{"formula": "HgNiPt3O8", "sg": "#166", "xc": "r2SCAN+U", "bulk modulus B_0 [GPa]": 110}
{"formula": "Ta4GeC3", "sg": "P63/mmc", "xc": "PBEsol", "bulk modulus B_0 [GPa]": 264}
{"formula": "Ca3Ga2As2S2", "sg": "P63/mmc", "xc": "r2SCAN", "bulk modulus B_0 [GPa]": 62}
{"formula": "Mg2Mo3O8", "sg": "#186", "xc": "r2SCAN+U+rVV10", "bulk modulus B_0 [GPa]": 184}
{"formula": "HfTa2Fe2CuInSb2", "sg": "Imm2", "xc": "r2SCAN", "bulk modulus B_0 [GPa]": 157}
{"formula": "Cu23O12", "sg": "#2", "xc": "r2SCAN", "bulk modulus B_0 [GPa]": 89}
{"formula": "Li2Fe2Mo3O12", "sg": "#60", "xc": "r2SCAN+U", "bulk modulus B_0 [GPa]": 63}
{"formula": "Zn8SnS8Cl4", "sg": "P-42m", "xc": "r2SCAN+rVV10", "bulk modulus B_0 [GPa]": 36}
{"formula": "SrCdGe", "sg": "#62", "xc": "r2SCAN+rVV10", "bulk modulus B_0 [GPa]": 51}
{"formula": "TlPa2O6", "sg": "#164", "xc": "r2SCAN+rVV10", "bulk modulus B_0 [GPa]": 138}
{"formula": "Zr3B2N2", "sg": "#194", "xc": "r2SCAN", "bulk modulus B_0 [GPa]": 252}
{"formula": "CsOs16Si14Sb2", "sg": "#139", "xc": "r2SCAN", "bulk modulus B_0 [GPa]": 131}